First-principles data

amorphous SiO₂ slab bearing 4.1 OH per square nanometer of surface, band of the rock of CH3 bonded to C (mixed with the C-C stretch of CH2 bonded to C and Si; wag of CH2 bonded to C and Si; one mode per cell) at the reacting site after the step O-H* + O-Si(nPr)Cl2* → (O)2Si(nPr)Cl* + HCl (earlier: Si(nPr)Cl3 binds at O-H and loses Cl as HCl), 1.5 nm² cell by rev-vdW-DF2 (remark: not checked against measurements; one small patch, and a learned potential made the glass; the product may have lower forms) => IIR per cell (E ⊥ surface) 0.0 km/mol
otherwise H-covered Si(001)-2×1, band of the symmetric C-H stretch of CH3 bonded to Si (one mode per cell) at the reacting site after the step SiH3CH3(g) → SiH3* + CH3* (at the two atoms of one dimer (bare Si and bare Ge)), 2.4 nm² cell by PBEsol (remark: not checked against measurements; the product may have lower forms) => IIR per cell (E ⊥ surface) 1.2 km/mol